{"formula": "bcc Na", "xc": "LDA", "B0 [GPa]": 9, "measured": "bulk modulus = 6.4 GPa (298 K, isothermal)"}
{"formula": "In3Sb", "sg": "Fm-3m", "xc": "PBEsol", "B0 [GPa]": 48}
{"formula": "Ga7PAs5Sb", "sg": "R3m", "xc": "PET-OMAD-S (machine-learned potential)", "B0 [GPa]": 63}
{"formula": "Zr2InBiTe2", "sg": "P-4m2", "xc": "MACE-MPA-0 (machine-learned potential)", "B0 [GPa]": 84}
{"formula": "Fe2MnNi2", "sg": "I4mm", "xc": "PET-OMat-S (machine-learned potential)", "B0 [GPa]": 125}
{"formula": "HgPSe2", "sg": "R-3m", "xc": "PET-OMat-S (machine-learned potential)", "B0 [GPa]": 58}
{"formula": "Al5P2As3", "sg": "R3m", "xc": "SevenNet-0 (machine-learned potential)", "B0 [GPa]": 79}
{"formula": "Mn3Fe2O5", "sg": "R-3m", "xc": "MACE-MPA-0 (machine-learned potential)", "B0 [GPa]": 178}
{"formula": "GeS2", "sg": "Pa-3", "xc": "PBE+D3(BJ)", "B0 [GPa]": 87, "measured": "GeS2 (amorphous): bulk modulus = 13.5 GPa"}
{"formula": "YbNiSb", "sg": "F-43m", "xc": "PET-OMat-S (machine-learned potential)", "B0 [GPa]": 95}
{"formula": "HfN", "sg": "Fm-3m", "case": "on the lattice of TiN", "xc": "CHGNet 0.3.0 (machine-learned potential)", "B0 [GPa]": 695, "measured": "unstrained HfN (rock salt, Fm-3m): bulk modulus = 306 GPa"}
{"formula": "ZrSi5N8", "sg": "R-3m", "xc": "PET-OMat-S (machine-learned potential)", "B0 [GPa]": 239}
{"formula": "ZrN", "sg": "Fm-3m", "case": "with the lattice vectors of TiN", "xc": "PBEsol", "B0 [GPa]": 648, "measured": "unstrained ZrN (cubic rocksalt, Fm-3m): bulk modulus = 249 GPa"}
{"formula": "YPb3", "sg": "Pm-3m", "xc": "PBE", "B0 [GPa]": 49}
{"formula": "W3Fe", "sg": "R-3m", "xc": "PET-OMat-S (machine-learned potential)", "B0 [GPa]": 280}
{"formula": "In2Al2AsSb3", "sg": "Pmm2", "xc": "SevenNet-l3i5 (machine-learned potential)", "B0 [GPa]": 45}
{"formula": "Mn6GaPdN2", "sg": "Fm-3m", "xc": "PET-OMat-S (machine-learned potential)", "B0 [GPa]": 101}
{"formula": "Ge3SSeTe", "sg": "Cm", "xc": "PET-MAD-S 1.6 (machine-learned potential)", "B0 [GPa]": 28}
{"formula": "HfNiSi4", "sg": "R-3m", "xc": "PET-OMat-S (machine-learned potential)", "B0 [GPa]": 132}
{"formula": "Sc3In2N5", "sg": "C2/m", "xc": "PET-OMat-S+D3(BJ) (machine-learned potential)", "B0 [GPa]": 186}
{"formula": "zinc-blende GaAs", "xc": "PBE", "B0 [GPa]": 57, "measured": "bulk modulus = 75 GPa (cubic)"}
{"formula": "NiFeO3", "sg": "R32", "xc": "PET-OMat-S (machine-learned potential)", "B0 [GPa]": 167}
{"formula": "VIrSi", "sg": "F-43m", "xc": "LDA", "B0 [GPa]": 225}
{"formula": "ZnGeN2", "sg": "P3m1", "xc": "PET-OMat-S (machine-learned potential)", "B0 [GPa]": 142}
{"formula": "BaZrAl8", "sg": "C2/m", "xc": "MACE-MPA-0 (machine-learned potential)", "B0 [GPa]": 64}
{"formula": "Sr2TaSnO6", "sg": "P4/mmm", "xc": "MACE-MPA-0 (machine-learned potential)", "B0 [GPa]": 73}
{"formula": "CdHg3Te4", "sg": "P-43m", "xc": "r²SCAN", "B0 [GPa]": 40}
{"formula": "HfSi2GeO8", "sg": "P2/m", "xc": "MACE-MPA-0+D3(BJ) (machine-learned potential)", "B0 [GPa]": 258}
{"formula": "hexagonal close-packed Ni", "xc": "PBE", "B0 [GPa]": 196, "measured": "Ni (fcc, Fm-3m): bulk modulus = 177.3 GPa"}
{"formula": "BiAsTe2", "sg": "P3m1", "xc": "PBE+D3(BJ)", "B0 [GPa]": 47}
{"formula": "Co3PtSi4", "sg": "R3", "xc": "GFN1-xTB (tight binding)", "B0 [GPa]": 147}
{"formula": "Mg2Pb", "sg": "Fm-3m", "xc": "LDA", "B0 [GPa]": 42, "measured": "bulk modulus = 38.6 GPa"}